DFT results

Task: estimate the PBEsol result for a substitutional cadmium impurity at the magnesium site (Cd_Mg) (site 1 of 2) in Mg4Sc5Ni (P4/mmm) (25% Cd).
Answer: mean density of states in a window of roughly ±0.4 eV centred on E_F 1.000 states/eV per atom

Q: What does HSE06 give for Fe2Co5Ni5 (C2/m) (remark: doubtful: the cells may be in different spin or electronic states, so their differences needn't come from the stated change)?
A: The mean density of states in a window of roughly ±0.4 eV centred on E_F is 0.283 states/eV per atom and the spin polarization near the Fermi level is -27.17 %.

Q: What does r2SCAN give for Cr2WMoC4 (Pmm2)?
A: The mean density of states in a window of roughly ±0.4 eV centred on E_F is 0.273 states/eV per atom.

Task: estimate the PBEsol result for a substitutional sulfur impurity at the phosphorus site (S_P) in ZrIrP (Pnma) (1 in 8).
Answer: mean density of states in a window of roughly ±0.4 eV centred on E_F 0.312 states/eV per atom

Q: What does PBEsol give for Ru substituting for Ir in TiFeIrGa (F-43m) (1 in 8)?
A: The mean density of states in a window of roughly ±0.4 eV centred on E_F is 0.398 states/eV per atom.

Task: estimate the HISS result for Pd6Ge2S (P31m).
Answer: mean density of states in a window of roughly ±0.4 eV centred on E_F 0.301 states/eV per atom

Q: What does HISS give for neutral antisite copper on the platinum sublattice (Cu_Pt) (site 3 of 4) in WPt9Cu2 (P4/mmm) (48-atom cell)?
A: The mean density of states in a window of roughly ±0.4 eV centred on E_F is 0.548 states/eV per atom.

Task: estimate the PBEsol result for a substitutional sulfur impurity at the selenium site (S_Se) (site 1 of 2) in Y4AsSe3 (I4/mmm) (1 in 12).
Answer: mean density of states in a window of roughly ±0.4 eV centred on E_F 0.409 states/eV per atom

Q: What does N12 give for a substitutional copper impurity at the hafnium site (Cu_Hf) in dihafnium silicide (I4/mcm) (6.25% Cu)?
A: The mean density of states in a window of roughly ±0.4 eV centred on E_F is 0.606 states/eV per atom.

Task: estimate the r2SCAN result for Hf2FeIr2CuGa2 (P-4m2).
Answer: mean density of states in a window of roughly ±0.4 eV centred on E_F 0.483 states/eV per atom, spin polarization near the Fermi level 10.46 % and maximum site-projected spin moment 1.487 μ_B

Q: What does r²SCAN+SOC give for Ta2W3Mo3 (Pmm2)?
A: The mean density of states in a window of roughly ±0.4 eV centred on E_F is 0.436 states/eV per atom.

Task: estimate the PBEsol result for a neutral Lu vacancy in LuPtSn (P31m) (27-atom cell).
Answer: mean density of states in a window of roughly ±0.4 eV centred on E_F 0.446 states/eV per atom

Task: estimate the HSE12s result for NbMo3Se6Te2 (P1).
Answer: mean density of states in a window of roughly ±0.4 eV centred on E_F 0.252 states/eV per atom

Task: estimate the N12 result for a substitutional rhodium impurity at the iridium site (Rh_Ir) in LaIrO4 (P21/c) (1 in 4).
Answer: mean density of states in a window of roughly ±0.4 eV centred on E_F 0.753 states/eV per atom, cell spin magnetic moment 0.014 μ_B and maximum site-projected spin moment 0.021 μ_B

Task: estimate the SCAN+rVV10 result for Ti2Ta2Pt4Al3Cu5 (Fmm2).
Answer: mean density of states in a window of roughly ±0.4 eV centred on E_F 0.456 states/eV per atom

Task: estimate the r2SCAN result for Cd substituting for Zn (site 1 of 3) in Sr2Ag3Zn4Sn (C222) (1 in 12).
Answer: mean density of states in a window of roughly ±0.4 eV centred on E_F 0.432 states/eV per atom

Task: estimate the vdW-DF3-opt1 result for a substitutional selenium impurity at the phosphorus site (Se_P) in Mo5B2P (Fmmm) (1 in 4).
Answer: mean density of states in a window of roughly ±0.4 eV centred on E_F 0.667 states/eV per atom

Task: estimate the SG4 result for a neutral Ni-on-Ir antisite in CuNiIrS4 (Imma) (28-atom cell).
Answer: mean density of states in a window of roughly ±0.4 eV centred on E_F 0.520 states/eV per atom

Q: What does r2SCAN give for Mn2Pd6Sn (P-1)?
A: The mean density of states in a window of roughly ±0.4 eV centred on E_F is 0.434 states/eV per atom and the maximum site-projected spin moment is 4.088 μ_B.

Q: What does r²SCAN+SOC give for a neutral zirconium monovacancy (V_Zr) (14-fold site) in Zr5AgIn3 (P63/mcm) (36-atom cell)?
A: The mean density of states in a window of roughly ±0.4 eV centred on E_F is 0.805 states/eV per atom.

Task: estimate the PBEsol result for a substitutional nickel impurity at the platinum site (Ni_Pt) in LaPtPdIn (P-6m2) (1 in 8).
Answer: mean density of states in a window of roughly ±0.4 eV centred on E_F 0.495 states/eV per atom

Q: What does r²SCAN+SOC give for a neutral H interstitial in Sr2CuSi (R3m) (28-atom cell)?
A: The mean density of states in a window of roughly ±0.4 eV centred on E_F is 0.550 states/eV per atom.

Task: estimate the PBEsol result for Zr3NiLiCuAl3 (P-62c).
Answer: mean density of states in a window of roughly ±0.4 eV centred on E_F 0.638 states/eV per atom and Zr3NiCu2Al3–Zr3NiLi2Al3 mixing energy (P-62m endmembers as reference) 6.871 meV atom⁻¹

Q: What does PBEsol give for Sr2Ag2Zn (C2/m)?
A: The mean density of states in a window of roughly ±0.4 eV centred on E_F is 0.566 states/eV per atom, the Hill shear modulus is 16.24 GPa, the aggregate Young's modulus Y (VRH) is 42.94 GPa, the Voigt-Reuss-Hill Poisson ratio ν_VRH is 0.322, the longitudinal sound speed in the polycrystalline material is 3.255 km/s and the speed of sound (shear waves, polycrystal) is 1.668 km/s.

Q: What does r2SCAN give for Nb6Mo5Pt (C2/m)?
A: The mean density of states in a window of roughly ±0.4 eV centred on E_F is 0.561 states/eV per atom.

Task: estimate the WC result for Ti5In2 (C2/m).
Answer: mean density of states in a window of roughly ±0.4 eV centred on E_F 1.174 states/eV per atom

Q: What does HSE06 give for a substitutional calcium impurity at the rubidium site (Ca_Rb) (10-fold site) in Rb3As2 (C2/c) (1 in 18)?
A: The mean density of states in a window of roughly ±0.4 eV centred on E_F is 0.628 states/eV per atom.

Q: What does OFR2 give for a substitutional aluminum impurity at the cobalt site (Al_Co) (site 6 of 7) in Co7Pd2Ni5 (P3m1) (14.3% Al)?
A: The mean density of states in a window of roughly ±0.4 eV centred on E_F is 1.192 states/eV per atom, the spin polarization near the Fermi level is -60.52 %, the cell spin magnetic moment is 12.72 μ_B and the maximum site-projected spin moment is 1.708 μ_B.

Task: estimate the HSEsol result for a substitutional arsenic impurity at the silicon site (As_Si) in Ir2Si (Pnma) (1 in 8).
Answer: mean density of states in a window of roughly ±0.4 eV centred on E_F 0.352 states/eV per atom

Task: estimate the HSE06 result for a neutral nickel monovacancy (V_Ni) in TaNi3 (P63/mmc) (24-atom cell).
Answer: mean density of states in a window of roughly ±0.4 eV centred on E_F 0.345 states/eV per atom

Task: estimate the HSE06 result for a neutral Ti vacancy (site 1 of 2) in TiNbC (R3m) (24-atom cell).
Answer: mean density of states in a window of roughly ±0.4 eV centred on E_F 0.406 states/eV per atom

Q: What does rVV10 give for a neutral Se vacancy (site 2 of 6) in Hf4TiS4Se6 (P3m1) (45-atom cell)?
A: The mean density of states in a window of roughly ±0.4 eV centred on E_F is 0.327 states/eV per atom.